First-principles data

compound	space group	functional	result
cubic MgO<sub>6</sub>Pb<sub>2</sub>Te	-	r2SCAN with spin-orbit coupling	r2SCAN spin splitting at the valence band maximum 0.000 meV; r²SCAN linear spin-splitting constant α<sub>VBM</sub> 0.00 eV Å; Rashba contribution to the spin texture at the valence band edge (r2SCAN) 0.00 %; conduction-band-edge spin splitting calculated with r²SCAN 0.000 meV; r2SCAN k-linear spin-splitting coefficient at the CBM 0.00 eV Å
AgO<sub>6</sub>TaW	R3, no. 146	r2SCAN with spin-orbit coupling	r2SCAN spin splitting at the valence band maximum 29 meV; spin-orbit split-off energy Δ<sub>SO</sub> of the conduction band in r2SCAN 0.478 eV; conduction-band-edge spin splitting calculated with r²SCAN 17 meV; r2SCAN k-linear spin-splitting coefficient at the CBM 0.30 eV Å; proportion of Rashba-type spin texture at the CB edge calculated with r²SCAN 0.00 %
BGO (Bi<sub>4</sub>Ge<sub>3</sub>O<sub>12</sub>)	-	r2SCAN with spin-orbit coupling	r2SCAN spin splitting at the valence band maximum 0.000 meV; conduction-band-edge spin splitting calculated with r²SCAN 30 meV; valley splitting Δ<sub>v</sub> of the valence band edge at the r²SCAN level 0.000 meV
NaHg2O2I	P6222	r2SCAN with spin-orbit coupling	r2SCAN spin splitting at the valence band maximum 5 meV; α<sub>R</sub> (VBM, r2SCAN) 0.15 eV Å; single-axis spin fraction at the valence band edge in r²SCAN 78 %; overall weight of one spin axis in the VB-edge spin texture with the r2SCAN meta-GGA 69 %; conduction-band-edge spin splitting calculated with r²SCAN 0.000 meV
BiNaO<sub>8</sub>W<sub>2</sub>	I-4, no. 82	r2SCAN with spin-orbit coupling	r2SCAN spin splitting at the valence band maximum 55 meV; conduction-band-edge spin splitting calculated with r²SCAN 237 meV; valley splitting Δ<sub>v</sub> of the valence band edge at the r²SCAN level 55 meV